DFT results

We ran DFT-r2SCAN on Sn2CuAu (P3m1, no. 156) ((0001)-plane biaxial strain: -3.6%, cell clamped out of plane) and found that its average nearest-neighbor distance ⟨dNN⟩ is 2.621 Å, its shortest Au–neighbor distance in the first coordination shell is 2.631 Å and its d_max from Au to its first coordination shell is 2.887 Å.
When In2GeSiO7 (Cm, no. 8) (shear strain of +2.25% between the [001] and [010] directions) is calculated with DFT-PBEsol, the average nearest-neighbor distance ⟨dNN⟩ is 1.762 Å, the shortest O–neighbor distance in the first coordination shell is 1.612 Å and the d_max from O to its first coordination shell is 1.764 Å.
When ordered In1.5Al0.5NP (P3m1, no. 156) (at the lattice parameters of Ga3AlN2P2) is calculated with DFT-PBEsol, the average nearest-neighbor distance ⟨dNN⟩ is 2.080 Å and the mean distance between the In site and its first-shell neighbors is 2.188 Å.
We ran DFT-PBE on Ba2Pb (Pnma) (on the lattice of Ba2Sn) and found that its average nearest-neighbor distance ⟨dNN⟩ is 3.553 Å and its average distance from the Pb site to its 9 nearest neighbors is 3.767 Å.
We ran DFT (LDA) on Sn2Cu3Au3 (Amm2, no. 38) (shear strain of +1.12% between the [001] and [100] directions) and found that its average nearest-neighbor distance ⟨dNN⟩ is 2.611 Å, its shortest Au–neighbor distance in the first coordination shell is 2.632 Å and its d_max from Au to its first coordination shell is 3.215 Å.
When VWSe4 (P-6m2, no. 187) (-2.25% axial strain along [1-100] at fixed cross-section) is calculated with PBE+D3(BJ), the average nearest-neighbor distance ⟨dNN⟩ is 2.490 Å, the shortest Se–neighbor distance in the first coordination shell is 2.460 Å and the d_max from Se to its first coordination shell is 2.534 Å.
When ordered Ba0.75Sr0.25Si2 (R32, no. 155) ((11-20)-plane biaxial strain: +1.6%, cell clamped out of plane) is calculated with DFT-PBEsol, the average nearest-neighbor distance ⟨dNN⟩ is 2.730 Å, the shortest Sr–neighbor distance in the first coordination shell is 3.291 Å and the d_max from Sr to its first coordination shell is 3.374 Å.
We ran DFT-PBE on Ag3Ca3P2Sb (P-6, no. 174) (at the lattice parameters of Ca3Ag3P2As) and found that its average nearest-neighbor distance ⟨dNN⟩ is 2.775 Å and its average distance from the Sb site to its 9 nearest neighbors is 2.999 Å.
We ran DFT-r2SCAN on a two-dimensional (2D) nanosheet of MoTaSe3Te (ε_biax = -1% in plane) and found that its average nearest-neighbor distance ⟨dNN⟩ is 2.579 Å, its thickness between the outermost atoms is 3.548 Å, its shortest Se–neighbor distance in the first coordination shell is 2.536 Å and its d_max from Se to its first coordination shell is 2.588 Å.
When VWS2Se2 (P-6m2, no. 187) (at the lattice parameters of WMoS2Se2) is calculated with PBE+D3(BJ), the average nearest-neighbor distance ⟨dNN⟩ is 2.442 Å and the average distance from the V site to its 6 nearest neighbors is 2.464 Å.
We ran DFT-PBEsol on AuInSb2 (P-4m2, no. 115) (at the lattice parameters of InGaSb2) and found that its average nearest-neighbor distance ⟨dNN⟩ is 2.697 Å and its average distance from the Au site to its 4 nearest neighbors is 2.654 Å.
We ran DFT-PBEsol on PdFe (P63/mmc, no. 194) (shear strain of +3.6% between the [1-100] and [0001] directions) and found that its average nearest-neighbor distance ⟨dNN⟩ is 2.603 Å, its shortest Pd–neighbor distance in the first coordination shell is 2.598 Å and its d_max from Pd to its first coordination shell is 2.689 Å.
When HgZnS2 (P3m1) (on the lattice of HgZnSe2) is calculated with DFT-PBEsol, the average nearest-neighbor distance ⟨dNN⟩ is 2.490 Å and the average distance from the S site to its 4 nearest neighbors is 2.555 Å.
We ran DFT-r2SCAN on HgCd2STe2 (Imm2, no. 44) (+1.6% axial strain along [001] at fixed cross-section) and found that its average nearest-neighbor distance ⟨dNN⟩ is 2.726 Å, its shortest Te–neighbor distance in the first coordination shell is 2.828 Å and its d_max from Te to its first coordination shell is 2.837 Å.
When AlInO3 (I4/mcm, no. 140) (at the lattice parameters of YAlO3) is calculated with DFT-PBE, the average nearest-neighbor distance ⟨dNN⟩ is 1.978 Å and the average distance from the In site to its 8 nearest neighbors is 2.450 Å.
We ran DFT-r2SCAN on PbV3 (P63/mmc, no. 194) (at the lattice parameters of V3Sn) and found that its average nearest-neighbor distance ⟨dNN⟩ is 2.572 Å and its average distance from the Pb site to its 12 nearest neighbors is 2.852 Å.
When VNb2Ti3N6 (Amm2, no. 38) ((001)-plane biaxial strain: +3%, cell clamped out of plane) is calculated with DFT-r2SCAN, the average nearest-neighbor distance ⟨dNN⟩ is 2.148 Å, the shortest V–neighbor distance in the first coordination shell is 2.122 Å and the d_max from V to its first coordination shell is 2.168 Å.
When AlBNSb (R3m, no. 160) (at the lattice parameters of AlBNAs) is calculated with DFT-PBEsol, the average nearest-neighbor distance ⟨dNN⟩ is 1.776 Å and the average distance from the Sb site to its 3 nearest neighbors is 2.137 Å.
We ran DFT-PBEsol on SnCdP2 (P3m1, no. 156) (+1.5% axial strain along [11-20] at fixed cross-section) and found that its average nearest-neighbor distance ⟨dNN⟩ is 2.511 Å, its shortest Cd–neighbor distance in the first coordination shell is 2.496 Å and its d_max from Cd to its first coordination shell is 2.648 Å.
We ran DFT-PBE on SiO2 (C2, no. 5) ((001)-plane biaxial strain: +1.5%, cell clamped out of plane) and found that its average nearest-neighbor distance ⟨dNN⟩ is 1.634 Å, its shortest Si–neighbor distance in the first coordination shell is 1.624 Å and its d_max from Si to its first coordination shell is 1.657 Å.
When Ti2LuLaO6 (I-42m, no. 121) (at the lattice parameters of LaLuAl2O6) is calculated with DFT-r2SCAN, the average nearest-neighbor distance ⟨dNN⟩ is 1.990 Å and the average distance from the Ti site to its 6 nearest neighbors is 1.914 Å.
We ran DFT-PBEsol on MoGe2 (Pnma) (+3.6% uniaxial strain along [100], other dimensions held) and found that its average nearest-neighbor distance ⟨dNN⟩ is 2.607 Å, its shortest Mo–neighbor distance in the first coordination shell is 2.575 Å and its d_max from Mo to its first coordination shell is 2.874 Å.
We ran DFT-PBEsol on a two-dimensional (2D) nanosheet of CrWSn2S8 (ε_biax = +4.5% in plane) and found that its average nearest-neighbor distance ⟨dNN⟩ is 2.298 Å, its thickness between the outermost atoms is 8.757 Å, its shortest Sn–neighbor distance in the first coordination shell is 2.501 Å and its d_max from Sn to its first coordination shell is 2.518 Å.
We ran DFT-PBEsol on TiSnBa2O6 (Amm2, no. 38) (+3% axial strain along [010] at fixed cross-section) and found that its average nearest-neighbor distance ⟨dNN⟩ is 2.130 Å, its shortest Ba–neighbor distance in the first coordination shell is 2.809 Å and its d_max from Ba to its first coordination shell is 3.006 Å.
We ran DFT-PBEsol on tetragonal perovskite TiPbO3 ((001)-plane biaxial strain: +3%, cell clamped out of plane) and found that its average nearest-neighbor distance ⟨dNN⟩ is 2.013 Å, its shortest Pb–neighbor distance in the first coordination shell is 2.506 Å and its d_max from Pb to its first coordination shell is 2.881 Å.
We ran DFT-PBE on a two-dimensional (2D) nanosheet of BiSbSe3 and found that its average nearest-neighbor distance ⟨dNN⟩ is 2.883 Å, its thickness between the outermost atoms is 6.976 Å, its unit-cell parameter a is 4.122 Å and its mean distance between the Se site and its first-shell neighbors is 2.954 Å.
When Ga3Sb2PAs4 (R3m, no. 160) (at the lattice parameters of Ga3Al2PAs4) is calculated with DFT-PBE, the average nearest-neighbor distance ⟨dNN⟩ is 2.471 Å and the average distance from the Sb site to its 4 nearest neighbors is 2.738 Å.
We ran DFT-PBE on ordered Hf0.5Ti0.5Ge (Cmmm, no. 65) (at the lattice parameters of HfTiSi2) and found that its average nearest-neighbor distance ⟨dNN⟩ is 2.645 Å and its average distance from the Ge site to its 12 nearest neighbors is 2.858 Å.
When FeCoNi2 (Pmma) (on the lattice of FePtNi2) is calculated with DFT-PBEsol, the average nearest-neighbor distance ⟨dNN⟩ is 2.545 Å and the average distance from the Co site to its 12 nearest neighbors is 2.565 Å.
When ZrN (Fm-3m, no. 225) (at the lattice parameters of NbN) is calculated with DFT-PBE, the average nearest-neighbor distance ⟨dNN⟩ is 2.209 Å and the average distance from the Zr site to its 6 nearest neighbors is 2.209 Å.
When a sheet of GaP is calculated with DFT-PBEsol, the average nearest-neighbor distance ⟨dNN⟩ is 2.452 Å, the thickness between the outermost atoms is 2.973 Å, the unit-cell parameter a is 3.901 Å and the average distance from the Ga site to its 4 nearest neighbors is 2.452 Å.
When diopside (MgCaSi2O6) (+1.5% axial strain along [010] at fixed cross-section) is calculated with DFT-PBE, the average nearest-neighbor distance ⟨dNN⟩ is 1.748 Å, the shortest Ca–neighbor distance in the first coordination shell is 2.348 Å and the d_max from Ca to its first coordination shell is 2.862 Å.